rev-vdW-DF2 run on reaction Rh(hfac)(CO)2* + O* → Rh(CO)2* + CF3C(O)2CHC(CF3)O* on Rh(111), hfac: hexafluoroacetylacetonate (remark: this method missed its lab check; the saddle is only one stage's, and another may be higher; DFT didn't follow the whole path) finished: activation energy relative to the separately adsorbed reactants = 1.30 eV
RPBE//r²SCAN+rVV10 run on Mo(110) surface covered by half a monolayer of oxygen on triply coordinated sites in a (2×1) pattern, reaction Ru(dmbd)(CO)3 → C9H9O3Ru* + H* (by C-H scission, on the surface's metal atoms; Ru(dmbd)(CO)3 = tricarbonyl(2,3-dimethylbutadiene)ruthenium), 1.12 nm² cell (remark: r2SCAN+rVV10 missed its lab check on barriers; includes a rearrangement of the surface) finished: activation barrier relative to the adsorbed state = 2.07 eV
ωB97M-V/SMD//B3LYP-D4 with 12 explicit outer waters plus a DLPNO-CCSD(T) correction found without them run on binding of F⁻ to [HfF2(H2O)6]²⁺ in aqueous solution to form [HfF3(H2O)5]⁺ and H2O (remark: the same calculation in ωB97M-V/SMD missed its lab check; the method's mean absolute error on like measurements is 2.3 log units) finished: log10 of the stability constant at 25 °C = 9.9
r²SCAN+rVV10 run on t-ZrO2 (100) slab in vacuum (P42/nmc, 8 cation layers), indexed on a 3.6 × 3.6 × 5.2 Å cell, with 1 NH3 taken up on each face per 37 Å² cell (remark: not checked against measurements; it may have no barrier to the lower form; only metastable) finished: surface energy γ (mean of both faces, relative to the crystal and free NH3 at 0 K) = 1.25 J/m², ΔE vs. bulk m-phase (P21/c) and free NH3 at 0 K = 424.8 meV per cation, energy relative to the most stable structure found for this film = 49 meV per cation
optB88-vdW//rev-vdW-DF2 run on the reaction MoO2Cl2(g) + 5 SiH2I2(g) → MoSi2(s) + SiCl2(g) + 2 SiO(g) + 5 H2(g) + 10 I(g) (remark: this method missed its lab check, putting depositions too far uphill) finished: reaction energy (electronic) = 19.28 eV, Δ_rG at 200 °C, p_i = 1 bar for every gas = 13.00 eV, Δ_rG at 300 °C, p_i = 1 bar for every gas = 11.73 eV, Δ_rG at 400 °C, p_i = 1 bar for every gas = 10.46 eV
r²SCAN+rVV10 run on initially bare Ir(111), after adsorbing 3.9 F per nm², 0.76 nm² cell (remark: from a provisional projection) finished: initial mean ICOHP of intact Ir–Ir backbonds, surface Ir later bonded to 1 added F = -1.53 eV, final-state average ICOHP of the unbroken back bonds to Ir of surface Ir atoms having 1 added F neighbors = -1.44 eV
r²SCAN on HSE06 geometries run on Si, carbon at a substitutional site adjacent to sulfur at a substitutional site, charge +1, spin 1/2, about C3v symmetry, nucleus: Si with 4 Si at 2.35 to 2.36 Å, 4.01 Å from the atom with the most spin, mean of 3 alike (remark: sensitive to the k-mesh) finished: net spin within the atom's Voronoi cell = -0.001 electrons
DFT-r2SCAN run on NbSi2 in P6222, Si on Nb's site paired with one Nb vacancy (remark: this method missed its lab check on diffusion in compounds) finished: E_f,eff (300 °C, stoichiometric composition) = 5.39 eV
B2GP-PLYP-D3(BJ)//ωB97X-D3(BJ) run on gas-phase ion-pair formation e⁻ + HfF4(NHMe2) → HfF4⁻ + HNMe2⁺ + e⁻ (remark: not checked against measurements) finished: minimum energy thermochemically required for the reaction at 0 K = 9.05 eV
ωB97M-V//ωB97X-D3(BJ) run on polar dissociation of an isolated LaOCl molecule to LaO⁺ and Cl⁻ by electron impact (remark: not checked against measurements) finished: minimum energy thermochemically required for the reaction at 0 K = 6.53 eV
r²SCAN+rVV10 run on a-SiO2 (4.1 OH/nm²), band of the umbrella of CH3 bonded to N (mixed with the antisymmetric deformation of CH3 bonded to N; 4 modes per cell) at the reacting site before the step O-H* + O-Hf(NEtMe)3* → (O)2Hf(NEtMe)2* + HNEtMe (earlier: Hf(NEtMe)4 binds at O-H and loses NEtMe as HNEtMe), 1.5 nm² cell (remark: one small patch, and a learned potential made the glass) finished: weight of the assigned motion in the band = 68 %
PW6B95-D3(BJ)//ωB97X-D3(BJ) run on gas-phase protolysis ScCp3 + HI → ScCp2I + CpH (remark: the same calculation in ωB97M-V missed its lab check on transition metals' reaction enthalpies) finished: H(products) − H(reactants) at 298 K = -84.1 kJ/mol
PBE0-D3(BJ) run on gas-phase reaction InH2(iBu) → InH3 + Me2C=CH2 (remark: not checked against measurements) finished: one-step activation enthalpy at 298 K = 121.8 kJ/mol, Δ‡S (one step, 298 K, 1 bar) = -14 J/(mol K)
optB88-vdW//rev-vdW-DF2 run on decomposition of surface-bound Si2 to 2 surface-bound silicon atoms on the Ru(0001) facet (remark: not checked against measurements; an adsorbate's atoms are at most weakly bonded to each other) finished: reaction energy for separately adsorbed reactants and products = -0.18 eV
DFT-r2SCAN run on CaRh2Si2 in I4/mmm, r2SCAN structure finished: ⟨v_F⟩ = 7.13 ×10⁵ m/s
HSE06 on r²SCAN geometries run on InGaZnO4 with an amorphous structure, O atom (bonded to 2 In and 1 Ga; 2.88 Å from the defect) at an O vacancy (charge 0; the missing O was bonded to 3 In; nearest metals In at 1.7 Å, In at 1.8 Å, In at 2.1 Å, Zn at 3.1 Å and In at 3.2 Å) (remark: such values missed their lab check; a learned potential made the glass) finished: ¹⁷O QCC (C_Q) = 5.71 MHz
DFT-r2SCAN run on wurtzite AlN, stress-free finished: a = 3.107 Å, c lattice parameter = 4.979 Å
DFT-PBEsol run on polar orthorhombic (Pca21) HfO2 with N on 9.38% of the anion sites and compensating vacancies on 4.69% of the O sites, stress-free, Hf32O55N6 cell (remark: not checked against measurements) finished: mean high-frequency relative permittivity = 5.40
DFT-r2SCAN run on amorphous mixed oxide of indium, gallium and zinc in the atomic proportions 3:1:1, In atom (bonded to 5 O; 3.31 Å from the defect) at an O vacancy (charge 0; the missing O was bonded to 2 In and 1 Zn; nearest metals In at 1.7 Å, Zn at 1.8 Å, In at 1.9 Å, In at 3.3 Å and Zn at 3.3 Å) (remark: such values missed their lab check, which had only other elements; a learned potential made the glass; it may ionize in a larger cell; includes a lasting rearrangement of the glass) finished: ¹¹⁵In nuclear quadrupole coupling constant (C_Q) = 87 MHz, quadrupolar asymmetry = 0.79
optB88-vdW//r²SCAN+rVV10 run on amorphous Si3N4 with 4.3 NH2 and 4.3 NH per nm², reaction N-H* + Hf(NMe2)4 → N-Hf(NMe2)3* + HNMe2 (Hf(NMe2)4 = tetrakis(dimethylamido)hafnium) at a full inhibitor layer of 1,2,4-triazole (bound by triazole + NH2* → C2H2N3* + NH3; 3.4 per nm²), less one molecule per cell,, 1.16 nm² cell (remark: not checked against measurements; its edge-sharing tetrahedra may be unusually reactive; one patch of a glass that a learned potential made; the slab has a lower form) finished: ΔE_TS (vs. separated reactants) = -0.29 eV, activation barrier relative to the adsorbed state = 1.16 eV, ΔE_TS = E_TS(with inhibitor) − E_TS(without inhibitor), best site on each surface = 0.65 eV, E(adsorbed products) − E(separated reactants) = -0.47 eV, reaction energy including product desorption, relative to the separated reactants = -0.47 eV
PBE0-D3(BJ) run on gas-phase reaction Se(NEt2)2 → Se(NEt2) + NEt2 (remark: not checked against measurements) finished: bond-breaking enthalpy at 298 K = 159.8 kJ/mol, molar reaction entropy Δ_rS_m at 298 K and 1 bar = 207 J/(mol K)
scalar-relativistic r²SCAN run on Be–Cu pair (neutral atoms, isolated), lowest electronic state found, classical scattering by the repulsive part of the potential, Be striking Cu at rest, by laboratory energy (remark: not checked against measurements) finished: nuclear stopping cross section at 114 eV = 41.9 eV Å², nuclear stopping cross section at 343 eV = 68.1 eV Å², nuclear stopping cross section at 1142 eV = 95.4 eV Å², nuclear stopping cross section at 3425 eV = 114 eV Å²
rev-vdW-DF2 run on an adlayer of EtCp on Co/Si-terminated CoSi2(110), 1.62 nm² cell (remark: not checked against measurements) finished: E_f per adsorbate at 0.6 nm⁻² (average, referenced to CH4(g) and H2(g)) = 6.10 eV, E_f per adsorbate at 1.2 nm⁻² (average, referenced to CH4(g) and H2(g)) = 6.10 eV, E_f per adsorbate at 1.9 nm⁻² (average, referenced to CH4(g) and H2(g)) = 6.23 eV, E_f per adsorbate at 2.5 nm⁻² (average, referenced to CH4(g) and H2(g)) = 6.28 eV, E_f per adsorbate at 3.1 nm⁻² (average, referenced to CH4(g) and H2(g)) = 6.38 eV, E_f per adsorbate at 4.9 nm⁻² (average, referenced to CH4(g) and H2(g)) = 6.88 eV
DFT-r2SCAN run on α-Al2O3 in R-3c, Ga on Al's site, charge -2, Ga relaxed off the site finished: off-centre shift of gallium relative to the lattice site = 0.51 Å
HSE06 at r²SCAN's lattice run on β-Ga2O3 in C2/m, No. 12, magnesium on the gallium site adjacent to an interstitial hydrogen atom, charge 0, at a 6-fold site of Ga, C1 symmetry finished: d(H–O) at the defect = 0.974 Å, H···A distance (A = nearest acceptor faced by the defect H, here O) = 1.93 Å
ωB97M-V//r²SCAN+rVV10 run on H2O-adsorbed hydroxylated m-HfO2 (001) surface, 7.6 bridging OH groups/nm², coverage 0.95 per nm², intact (remark: not checked against measurements) finished: adsorption energy (negative if bound) = -0.97 eV
r²SCAN-D4//PBE0-D3(BJ) run on gas-phase reaction Se(vinyl)Cl → SeCl + vinyl (remark: not checked against measurements) finished: bond-breaking enthalpy at 298 K = 284.8 kJ/mol
r²SCAN ΔSCF run on amorphous In-Ga-Zn oxide (In:Ga:Zn = 3:1:2), In atom (with a share of the trapped electrons; neighbours O at 2.11, 2.15, 2.16, 2.28 and 2.41 Å; nearest metal In at 2.98 Å; 2.26 Å from the defect) at an O vacancy holding one H (charge -1; as H on metal; the missing O was bonded to 4 In; nearest metals In at 1.9 Å, In at 2.0 Å, In at 2.3 Å, In at 2.3 Å and Ga at 3.5 Å) (remark: not checked against measurements; a learned potential made the glass; metals trap two of the electrons, and in HSE06 such forms are almost never as stable as charge +1; without the cell's charged background, about 0.2 eV higher per unit of positive charge) finished: In 3d XPS binding energy shift vs. the mean over In atoms in the defect-free film = -0.20 eV
RPBE//rev-vdW-DF2 run on Ti5Si4 in P41212, No. 92 (remark: not checked against measurements) finished: harmonic-level free energy change on formation from the elements at 200 °C = -0.748 eV atom⁻¹, harmonic-level free energy change on formation from the elements at 300 °C = -0.744 eV atom⁻¹, harmonic-level free energy change on formation from the elements at 400 °C = -0.739 eV atom⁻¹
detailed balance with unit sticking on r²SCAN+rVV10//rev-vdW-DF2 run on cyclo[CH2CHCHCH2CHCHCHCH] adsorbed on Cu(111) (remark: the same calculation in rev-vdW-DF2 missed its lab check on binding energies) finished: log10 of the thermal desorption rate constant k_des in s⁻¹ at 200 °C = 3.5, log10 of the thermal desorption rate constant k_des in s⁻¹ at 300 °C = 5.9, log10 of the thermal desorption rate constant k_des in s⁻¹ at 400 °C = 7.6
HSE06 on r²SCAN+rVV10 geometries run on Hf0.5Zr0.5O2, o-phase, Pbca, antipolar, clamped to the polar phase's (111) plane at 0% biaxial strain, in its own lowest orientation, one quasi-random Hf16Zr16O64 cell (remark: not checked against measurements) finished: relative energy (polar Pca2_1 film = 0) = -10.3 meV per formula unit
ωB97M-V/C-PCM//B3LYP-D4 run on wet-chemical scission of the organosilicate low-k model compound Si(CH3)(OH)2–OSiH3 at its Si–O bond by two molecules of HF in aqueous medium, 3 further explicit waters, etchant at 1 mol/L, its parts already together, associative path (remark: this method missed its lab check) finished: Gibbs free energy of activation ΔG‡ at 25 °C for the greatest climb from the reactants or any previously reached minimum = 77.9 kJ/mol, log₁₀(k_TST/s⁻¹) per bond (25 °C, [preassociated etchant] = 1 M) = -0.9